Formula  Symmetry  Method  Result
tetragonal Y$_{2}$PtCu$_{3}$Ge$_{4}$ (yttrium platinum copper germanide)  P$\bar{4}$m2, #115  r²SCAN  shortest Cu–Ge bond length 2.34 Å; shortest Pt–Ge bond length 2.49 Å; shortest Y–Ge bond length 3.14 Å
Tl2MnI2Br4  C2/m  r2SCAN+U+rVV10  shortest Mn–Br bond length 2.45 Å; shortest Mn–I bond length 2.95 Å; shortest Tl–Br bond length 3.41 Å